DFT results

## orthorhombic KRbCdFCl3 in Imm2
GGA-PBEsol results
m_h* (harmonic average over directions): 1.062 mₑ
maximum zone-centre phonon frequency ω_max of the modelled cell: 378.1 1/cm

## orthorhombic Ti2CuAl3 in Cmmm
PET-OMat-S (machine-learned potential) results
V/N: 15.2 Å3/atom

## orthorhombic Sc2Se2Te in Immm
GGA-PBEsol results
shear sound speed (polycrystalline): 2.490 km s⁻¹
Debye temperature from elastic constants: 277.9 K

## rhombohedral MnHfCl6 in R-3
HSE results
average electron effective mass: 1.07 mₑ

## α′-Ag3In in Pm-3m
RPA@r²SCAN results
E_form: -0.06 eV per atom

## tetragonal Rb2AuI in P4/mmm
HSE results
calculated energy gap: 1.93 eV

## cubic Sc3AlO in Pm-3m
GGA-PBEsol results
remark: without LO-TO splitting
maximum zone-center phonon frequency (no LO-TO splitting): 506 1/cm

## orthorhombic W2MoSi in Ama2
optB88-vdW results
calculated energy gap: 0.00 eV

## Ca2Ta2O7 in P-1, on the lattice of Ca2V2O7
r²SCAN results
remark: without LO-TO splitting
maximum zone-center phonon frequency (no LO-TO splitting): 943 1/cm

## monoclinic Ag3PS2Te2 in C2
GGA-PBEsol results
E_form: -0.06 eV per atom

## tetragonal PtCuIn4 in I422
PET-OMat-S (machine-learned potential) results
elastic constant C44: 6.85 GPa
Poisson's ratio from the Hill-averaged bulk and shear moduli: 0.420
longitudinal wave velocity of the polycrystalline aggregate: 3.297 km s⁻¹
shear sound speed (polycrystalline): 1.225 km s⁻¹
Debye temperature from elastic constants: 151.1 K

## Heusler ScPd2In in Fm-3m
PET-OMAD-S (machine-learned potential) results
min. optical phonon freq. at Γ (imag. as negative): 94.10 1/cm

## CuAlGaS3Br in Cm
PBEsol+U results
calculated energy gap: 1.55 eV

## cubic IrSi2 in Fm-3m
GGA-PBEsol results
V/N: 15.2 Å3/atom

## tetragonal Ni2AuAg3 in P4/mmm
GGA-PBEsol results
shear sound speed (polycrystalline): 1.871 km s⁻¹
Debye temperature from elastic constants: 257.3 K

## tetragonal Ru2Cu in I4/mmm
WC results
near-Fermi-level density of states (DOS, window half-width ≈ 0.2 eV): 0.746 states/eV per atom
Fermi velocity averaged over the Fermi surface: 4.961 10⁵ m/s